GGA-PBEsol gives HfSi5C4Ge2 (P3m1, trigonal) a formation energy of 0.15 eV per atom.
WC predicts that scheelite-type BaMoO4 (I41/a) has a formation energy of -2.75 eV per atom. Experiment gives BaMoO4 (I41/a) a formation enthalpy of -373.8 kcal/mol (298 K).
r2SCAN meta-GGA gives LaMn2Ni3 (P6/mmm) (remark: doubtful: it includes the strain energy of another functional's geometry) a formation energy of -0.24 eV per atom.
PET-OMat-S (machine-learned potential) predicts that α-Mg3Bi2 (P-3m1, trigonal) has a formation energy of -0.18 eV per atom. In the lab, Mg3Bi2 (P-3m1) shows a formation enthalpy of -30.3 kcal/mol, or -0.263 eV/atom (298 K).
vdW-DF-cx gives ScInO3 (R32, rhombohedral) (remark: doubtful: it includes the strain energy of another functional's geometry) a formation energy of -2.71 eV per atom.
PBEsol+D3(BJ) predicts that KSb2 (Fd-3m, cubic) (remark: doubtful: it includes the strain energy of another functional's geometry) has a formation energy of -0.27 eV per atom.
GGA-PBE predicts that InAgO (C2/m, monoclinic) has a formation energy of -0.32 eV per atom.
SevenNet-l3i5 (machine-learned potential) predicts that Li2ClF (P4/mmm, tetragonal) has a formation energy of -2.25 eV per atom.
DFT-LDA predicts that orthorhombic CsPbBr3 (remark: doubtful: it includes the strain energy of another functional's geometry) has a formation energy of -1.54 eV per atom.
PBE+U gives HgCoO2 (Pna21, orthorhombic) a formation energy of -0.91 eV per atom.
revPBE gives Nb3N5 (Cmcm, orthorhombic) a formation energy of -0.99 eV per atom.
GGA-PBEsol predicts that HfTaNb2N4 (P2/m, monoclinic) has a formation energy of -1.57 eV per atom.
PET-OMAD-S (machine-learned potential) predicts that NbMoSe2S2 (P3m1) (P3m1 order with 20% unlike pairs) (remark: doubtful: it includes the strain energy of another functional's geometry) has a formation energy of -0.92 eV per atom.
r2SCAN meta-GGA gives Hf2ZrCN2 (P-3m1, trigonal) a formation energy of -1.76 eV per atom.
DFT-LDA predicts that Sn5S3Se7 (P3m1, trigonal) (remark: doubtful: it includes the strain energy of another functional's geometry) has a formation energy of -0.38 eV per atom.
GGA-PBEsol gives NiCu3 (C2/m) a formation energy of 0.01 eV per atom.